crystal & symmetry & functional & formation energy [eV per atom] & lab value \\
\hline
BaHg$_3$ & P6$_3$/mmc & r²SCAN & -0.49 & - \\
Cs$_2$SiAs$_2$ & Ibam & r2SCAN+rVV10 & -0.63 & - \\
PbZrSe$_3$ & Pnma & r²SCAN & -1.15 & - \\
CaLaO(BO$_3$) & R3 & r²SCAN & -3.28 & - \\
LiPtSb & P42/mmc & r²SCAN & -0.72 & - \\
Zr$_5$Pb$_3$Sb & P6$_3$/mcm & r²SCAN & -0.50 & - \\
ordered Cs$_{0.5}$Rb$_{0.5}$CaF$_3$ & Fm-3m & r2SCAN+rVV10 & -3.77 & - \\
Na2LiAgTe2 & Ibam & r2SCAN+rVV10 & -0.81 & - \\
PdTe & R3m & r²SCAN & -0.37 & PdTe (P63/mmc): formation enthalpy = -39 kJ/mol (298 K) \\
CePtSn & F-43m & r²SCAN & -1.05 & - \\
skutterudite YbOs$_4$Sb$_{12}$ & - & r²SCAN & -0.16 & - \\
BiNbO$_4$ & P2/c & HSE06 & -2.12 & - \\
ScCu2Ga3 & P6/mmm & r²SCAN & -0.31 & - \\
LuTeI & Pmmn & r2SCAN+rVV10 & -1.54 & - \\
Sr2SnSe3 & P-3m1 & r2SCAN+rVV10 & -1.70 & - \\
Si(OH)F$_3$ & C222$_1$ & r2SCAN+rVV10 & -2.77 & - \\